## amorphous In-Zn-O with In:Zn = 1:2, Zn atom (bonded to 4 O; 3.76 Å from the defect) at an O vacancy (charge +2; the missing O was bonded to 1 In and 3 Zn; nearest metals Zn at 1.8 Å, In at 2.5 Å, Zn at 2.5 Å, Zn at 2.6 Å and In at 3.3 Å)
r2SCAN results
remark: such values missed their lab check; a learned potential made the glass; includes a lasting rearrangement of the glass
⁶⁷Zn quadrupolar coupling constant C_Q: 24.6 MHz
electric-field-gradient (EFG) asymmetry η: 0.20

## bare Si0.5Ge0.5(100) slab with surface dimers buckled in a p(2 × 2) pattern, Cl atom (bonded to Si of the surface) of reacted TiCl4 (split into Cl3Ti (on Ge and Si) and Cl (on Si)), coverage 0.82 per nm²
PBEsol ΔSCF on r2SCAN+rVV10 geometries results
remark: not checked against measurements; one random arrangement of the alloy; other products may be lower
Cl 2p3/2 core-level shift (CLS) from the line of Cl bound to Ti in gas-phase TiCl4: -2.44 eV

## a free-standing (001) film of 6 cation layers cut from antipolar orthorhombic (Pbca) ZrO2, indexed on a 10.1 × 5.3 × 5.1 Å cell, bare, doped with 1 La for Zr and 1 interstitial H per 53 Å² cell, dopants in the second cation layer
r2SCAN+rVV10 results
remark: not checked against measurements
ΔE_sol (host + hexagonal La2O3 + H2O → doped host + monoclinic ZrO2): -0.645 eV per La
vacuum-level offset of the doped film minus that of the undoped film (dopant-side face relative to the opposite face): 0.06 eV

## the gas-phase dissociative electron attachment e⁻ + LaEt2(OH) → LaEt(OH)⁻ + C2H5
PBE0-D3(BJ)//ωB97X-D3(BJ) results
remark: not checked against measurements
Eth (thermochemical, 0 K): 1.93 eV